With DD-RSH-CAM, we obtain for Ca substituting for Y (Ca_Y) in orthorhombic YF₃ a r_min(Ca–F), charge state q = +1 of 2.24 Å, a calcium displacement from the lattice site in the +1 charge state of 0.44 Å, a r_min(Ca–F), charge state q = 0 of 2.27 Å, a calcium displacement from the lattice site in the 0 charge state of 0.15 Å, a r_min(Ca–F), charge state q = -1 of 2.36 Å and a calcium displacement from the lattice site in the -1 charge state of 0.06 Å.